Computed values

Within r2SCAN+rVV10, Ra4CuO5 (space group Cmcm) is found to have an atomic volume of 20.8 Å^3/atom. Cs2HfTe3 (cesium hafnium telluride) (space group No. 12) was studied in DFT (PBE), where its net magnetic moment μ equals 0.00 μ_B/atom. PdI2Br (space group No. 12) was studied in HSE06 hybrid DFT, where its calculated min. direct gap equals 0.55 eV. TlAl2F7 (thallium aluminum fluoride) (space group No. 63) was studied in r2SCAN+rVV10, where its D_calc equals 4.92 g/cm^3, its energy relative to competing phases equals 15 meV per atom and its cohesive energy Ec equals 5.13 eV atom⁻¹.